Computed values

Within HSE06 ΔSCF on r2SCAN+rVV10 geometries, a C atom (in C2H6NSi; bonded to 3 H and N) of the adsorbed product of the step O-SiH(NMe2)2* → O-SiH(NMeCH2)* + HNMe2 (earlier: SiH(NMe2)3 binds at O-H and loses NMe2 as HNMe2) on amorphous SiO₂ surface with OH at an areal density of 4.1 nm⁻² (surface concentration Γ = 0.69 nm⁻²) (remark: not checked against measurements; one small patch, and a learned potential made the glass; the surface is metastable, as it has a lower form; the product may have lower forms) is found to have a C 1s BE shift relative to C coordinated to 3 H and one N in tris(dimethylamino)silane (TDMAS) vapor of 0.26 eV.
Within rev-vdW-DF2//r2SCAN+rVV10, the etch step *InBr + HBr(g) → *InBr-Br + H (on 1 O), where Br is shared with In (HBr splitting its H-Br bond; once the site has reacted with 1 HBr) on bare bixbyite In2O3(111) (1.78 nm² cell) (remark: not checked against measurements; other bonds change too; the product isn't quite the equation's) is found to have a ΔE_rxn from isolated reactants to product of -2.04 eV.
Within PBEsol on r2SCAN geometries, Ir migration by the interstitial mechanism in Nb (space group Im-3m) (remark: not checked against measurements; activation energies built on it missed their lab check) is found to have a barrier to long-range 3D migration of 0.07 eV.
The reaction SnH2* → Sn* + H2(g) (elimination from an adsorbed fragment; the group's H leaves with one of its own H atoms) bridging the two atoms of one dimer (Ge and Ge) on Ge(001) 2×1 surface without co-adsorbates (2.56 nm² slab cell) was studied in rev-vdW-DF2//r2SCAN+rVV10 (remark: not checked against measurements; the surface rearranged as it relaxed), where its energy of reaction to the separated products equals -0.32 eV, its reaction energy, final state = products on the surface before desorption equals -0.38 eV and its desorption energy of the gas-phase product equals 0.06 eV.
Within r2SCAN+rVV10//rev-vdW-DF2, the elementary step CH₃CH₂OH* → CH₂CH₂OH* + H* on Br-covered Mo(110) with 5.3 preadsorbed Br atoms per nm² (simulation cell of 1.12 nm² in the surface plane) (remark: not checked against measurements; the layer rearranges into a higher form than its reference, and a lower one may exist) is found to have a reaction energy relative to isolated adsorbed species, without coadsorbate interactions of -0.13 eV.
the reaction RuH2(PF3)4* → RuH(PF3)4* + H* on Al/Ru-terminated RuAl(110) was studied in optB88-vdW//rev-vdW-DF2 (remark: the same calculation in rev-vdW-DF2 missed its lab check; an earlier saddle may be higher; further bonds break past the saddle; the top lies below the separated reactants or products), where its apparent activation energy relative to the gas-phase reactant equals -1.33 eV.
the gas-phase oxidative addition of SiHCl₃ to Pt(CH₂CHCH₂)₂ to form PtH(CH₂CHCH₂)₂(SiCl₃) was studied in ωB97X-D3(BJ), where its partial charge on the product's platinum atom (Hirshfeld scheme) equals 0.35 e.
A Mn substitutional on In (Mn_In) in InAs (defect charge -1, spin magnetic moment 5 μB) was studied in DFT-PBEsol, where its nearest-neighbor Mn–As distance (4 As atoms) equals 2.49 Å.
A Pt substitutional on Ti (Pt_Ti) in rutile (TiO₂) (charge +2, spin 1, about C1 symmetry, nucleus: O with 3 Ti at 1.92 to 1.99 Å, 2.77 Å from the atom with the most spin, mean of 2 alike) was studied in hybrid DFT (HSE06), where its isotropic hyperfine parameter a for ¹⁷O equals -1.16 MHz, its electron–nuclear dipolar coupling constant T for ¹⁷O (A∥ = A_iso + 2T) equals -1.55 MHz, its spin-up minus spin-down electron count in the atom's Voronoi cell equals 0.016 electrons and its site-projected net spin of p character (PAW sphere) equals 0.015 electrons.
Within DFT (r2SCAN), a Zn atom (bonded to 4 O; to 5 O without the defect; 3.60 Å from the defect) at an O vacancy with one H 2.3 Å away (charge -1; as H on metal; the missing O was bonded to 3 In and 1 Ga; the metals nearest to the vacant site are In at 1.9 Å, In at 1.9 Å, Ga at 2.1 Å, In at 2.6 Å and Ga at 3.6 Å) in amorphous InGaZnO4 (remark: such values missed their lab check; a learned potential made the glass; it may ionize in a larger cell; metals trap two of the electrons, and in HSE06 such forms are almost never as stable as charge +1) is found to have a QCC C_Q for Zn-67 of 30.4 MHz and a η (EFG) of 0.55.
An Al–La defect pair (Al_Hf–La_Hf) in HfZrO₄ (space group Pc) (polar orthorhombic phase, Hf and Zr in alternate (001) planes, charge -1, spin 1/2, about C1 symmetry, nucleus: O with 2 Hf at 2.05 to 2.13 Å and 1 Zr at 2.17 Å, 4.86 Å from the atom with the most spin) was studied in hybrid DFT (HSE06) (remark: this charge is never the stable one), where its isotropic hyperfine parameter a for ¹⁷O equals -3.57 MHz, its electron–nuclear dipolar coupling constant T for ¹⁷O (A∥ = A_iso + 2T) equals -3.22 MHz, its ¹⁷O nuclear quadrupole coupling e²Qq/h equals 1.34 MHz, its quadrupole asymmetry parameter equals 0.52, its spin-up minus spin-down electron count in the atom's Voronoi cell equals 0.018 electrons and its s-orbital spin population in the atom's PAW sphere equals 0.001 electrons.
interstitial O near the interface of amorphous Al2O3 on amorphous SiO2 (2.6 Å into the amorphous Al2O3 from interface 1, bonded to 1 Al + 1 Si at charge +1, bonded to 1 Al + 1 Si at charge -2, Fermi level at the VBM of amorphous Al2O3, against O2 molecules) was studied in DFT (r2SCAN) (remark: one site in one model; the defect moves or rebonds away from this site; not checked against measurements), where its E_form(q = +1) equals 1.26 eV and its E_form(q = 0) equals 1.49 eV.
SiH₃N(CH₃)₂* dissociating to SiH₂N(CH₃)₂* + H* on Co/Si-terminated CoSi(100) at 3.2 Me-amd/nm² (1.56 nm² cell, Me-amd: N,N'-dimethylacetamidinate) was studied in harmonic transition-state theory on rev-vdW-DF2 (remark: this method missed its lab check on clean surfaces' barriers; the layer has a lower arrangement that the search missed; any barrier to entering the layer is left out; may be too fast, as any rise to the separated fragments isn't counted), where its log₁₀ of the reaction probability per gas-surface collision at 300 °C, without blocking by the layer equals -2.5.
Within rev-vdW-DF2 on r2SCAN+rVV10 geometries, the reaction Si-N + HBr → Si-Br + H-N of one molecule with one Si-N bond in Hf₂Si₂O₅N₂ with an amorphous structure (one representative 1.72 Å bond, attacked Si coordinated by 2 O and 2 N, leaving N by 3 Si at 109° and 128° to that bond) (remark: the same calculation in r2SCAN+rVV10 missed its lab check on reaction energies; a learned potential made the glass; other bonds change too; the search is unsure in glasses with a metal; the molecule splits at another bond first; the attacked bond doesn't fully break) is found to have a reaction energy relative to the gas-phase molecule and the pristine glass (negative = exothermic) of 1.24 eV.
Within r2SCAN+rVV10, an O atom (in C4FeO4; bonded to C; one of 4 alike) of the adsorbed product of the step Fe(CO)5 → Fe(CO)4* + CO on (0001)-oriented β-Si₃N₄ with surface concentrations of 6.0 × 10¹⁴ NH₂/cm² and 6.0 × 10¹⁴ NH/cm² (surface concentration Γ = 0.67 nm⁻²) (remark: the product may have lower forms) is found to have a length of the O–C bond of 1.16 Å and a height above the topmost non-hydrogen atom of the adsorbate-free surface of 2.2 Å.
Within PBE0-D3(BJ)/SMD//B3LYP-D4, the aqueous reaction with reactants NH₂OH and SiH₂(OH)(GeH₃) and products SiH₂(OH)(ONH₂) and GeH₄ (non-ionized species at 1 mol·L⁻¹ in pure water, solvent not modeled explicitly) (remark: checked against only a few measurements) is found to have a Gibbs free energy change for the reaction at 25 °C of -73.3 kJ mol⁻¹.
Within r2SCAN on HSE06 geometries, a La–W defect pair (La_Hf–W_Hf) in monoclinic HfO₂ (space group P2₁/c) (charge 0, spin 1/2, about C1 symmetry, nucleus: W with 7 O at 1.92 to 2.23 Å, part of the defect and with the most spin) is found to have a spin-up minus spin-down electron count in the atom's Voronoi cell of 0.722 electrons.
A Be–F defect pair (Be_Ga–F_N) in GaN (charge -1, C1 but nearly Cs symmetry, local vibrational mode: the 2nd highest of 4, in a phonon gap) was studied in DFT (r2SCAN), where its fraction of the mode's kinetic energy localized on the defect's Be atom equals 0.27, its KE(N)/KE(mode) for N at 1.75 Å from defect Be (higher ratio of 2 such atoms) equals 0.25, its KE(N)/KE(mode) for N at 1.75 Å from defect Be (lower ratio of 2 such atoms) equals 0.23, its fractional contribution to the kinetic energy of the mode from one nitrogen atom located 1.83 Å from the defect beryllium equals 0.04 and its angle of the mode eigenvector to the crystallographic c axis at the defect's beryllium atom equals 88 deg.
Within G0W0@ωB97X-D3(BJ)//ωB97X-D3(BJ), gaseous SiH(CF3) (name: hydrido(trifluoromethyl)silicon) (remark: not checked against measurements) is found to have a binding energy of occupied level 9, counted from the highest, with levels of like energy grouped of 23.3 eV, a binding energy of occupied level 10, counted from the highest, with levels of like energy grouped of 37.8 eV and a binding energy of occupied level 11, counted from the highest, with levels of like energy grouped of 40.2 eV.
The ligand transfer F* + SiCl3(CH3) → Cl* + SiFCl2(CH3), which hands Cl to a top Zn atom (originally bonded to 5 F) on ZnF2(110) (1.65 nm² cell) was studied in r2SCAN+rVV10 (remark: this method missed its lab check on barriers; a more strongly bound state lies off this path), where its effective barrier including desorption, defined as the largest rise from any state to a later state equals 0.80 eV.
gaseous Cu(acac)(thf) (name: (acetylacetonato)(tetrahydrofuran)copper) was studied in G0W0@ωB97X-D3(BJ)//ωB97X-D3(BJ) (remark: not checked against measurements), where its binding energy of occupied level 31, counted from the highest, with levels of like energy grouped equals 24.4 eV, its binding energy of occupied level 32, counted from the highest, with levels of like energy grouped equals 25.7 eV, its binding energy of occupied level 33, counted from the highest, with levels of like energy grouped equals 30.5 eV and its binding energy of occupied level 34, counted from the highest, with levels of like energy grouped equals 32.7 eV.
the reaction Pt(MeCp)(CH3)3* → Pt(MeCp)(CH3)2* + CH3* on Pt(111) was studied in r2SCAN+rVV10//rev-vdW-DF2 (remark: the same calculation in rev-vdW-DF2 missed its lab check; only an estimate, as no saddle converged), where its barrier height from the adsorbed reactant to the transition state equals 0.66 eV and its apparent activation energy relative to the gas-phase reactant equals -1.21 eV.
An O atom (bonded to Mo; one of 2 alike) of intact adsorbed MoO2Cl2 on AlN(101̄0) surface with every topmost Al capped by one OH and every topmost N by one H (surface concentration Γ = 1.08 nm⁻²) was studied in r2SCAN ΔSCF on r2SCAN+rVV10 geometries (remark: not checked against measurements; the surface is metastable, as it has a lower form), where its chemical shift ΔEb of the oxygen 1s binding energy relative to oxygen bonded to molybdenum in MoO₂Cl₂ vapour equals -2.63 eV, its initial-state contribution to the O 1s core-level shift relative to O bonded to Mo in gas-phase MoO₂Cl₂ equals -1.41 eV and its O 1s BE shift due to final-state effects, referenced to O bound to Mo in MoO₂Cl₂ vapor equals -1.22 eV.
A C atom (bonded to H, 2 C and Ru; C-C 1.50 Å, C-Ru 2.16 Å) of intact adsorbed RuCp2 on clean Ir(111) (surface concentration Γ = 0.98 nm⁻²) was studied in r2SCAN ΔSCF on r2SCAN+rVV10 geometries (remark: its lab check passed, but had no case like this; partly dissociated, with a bond stretched by over 18%; at best metastable, as a reacted form is lower), where its C 1s core-level binding energy relative to EF (calibrated against one experimental peak) equals 283.49 eV.